Calculated properties

crystal	space group	case	theory	remark	result
InGa$_4$Te$_7$	Pmn2$_1$, no. 31	Ga$_\text{Te}^{0}$ (site 4 of 4), 24-site supercell, all Δμ = 0 relative to the elemental phases	SCAN	doubtful: it includes the strain energy of another functional's geometry	defect formation energy 1.00 eV
RbScTe$_2$	R$\bar{3}$m, no. 166	(11$\bar{2}$0) slab, t$_{film}$ = 10.6 Å	HSE06	-	theoretical smallest direct gap 1.790 eV
In$_3$Ga$_2$Sn$_2$	C2/m, no. 12	(100) slab, t$_{film}$ = 10.2 Å	r2SCAN	-	density of states within about 0.2 eV of the Fermi level 0.462 states/eV per atom
Sr4N2HBr	R-3m	neutral Sr vacancy (3-fold site), 32-atom cell	PBEsol	-	net spin moment of the cell 2 μB; largest spin moment on one atom 0.534 μB
CaThBr$_6$	Pmma, no. 51	-	rVV10	-	theoretical smallest direct gap 2.093 eV
Y$_4$SeS$_7$	P1, no. 1	-	HSE06	-	shear modulus (Hill average) 31.31 GPa; Young's modulus (Hill average) 82.26 GPa; energy of mixing from YS2 and YSe2 in the C2/m structure 12.20 meV/atom; Poisson's ratio (Hill average) 0.314; longitudinal speed of sound in a polycrystal 5.425 km/s; transverse speed of sound in a polycrystal 2.827 km/s
ScSbTe3	Pnma	(010) surface, 8.4 Å film	r2SCAN	-	electron affinity 4.18 eV
Nb$_2$Co$_3$Sn	P6$_3$/mmc, no. 194	-	PBEsol	-	volume 13.9 Å³ per atom